Simulation summary

Task: estimate the r2SCAN with semicore states result for a Ga atom (bonded to 4 O at 1.83 to 1.90 Å) in amorphous InGaZnO₄ (no defects, quench #1) (remark: such values missed their lab check; a learned potential made the glass).
Answer: ⁷¹Ga quadrupole coupling C_Q (eQV_zz/h) -16.8 MHz

Task: estimate the r2SCAN+rVV10 result for the reaction O-AlMe2* + H2O + H2O → O-AlMe(OH)* + CH4 + H2O (co-reactant's ligand exchange; following O-H* + AlMe3 → O-AlMe2* + CH4; the grafted Al is bonded to one O and one OH of the surface) on α-cristobalite SiO2(101) with 4.9 single silanols per nm² (1.63 nm² cell).
Answer: zero-point correction to ETS, with the separated reactants as the zero of energy 0.10 eV and ΔZPE of reaction (separated reactants → separated products) 0.03 eV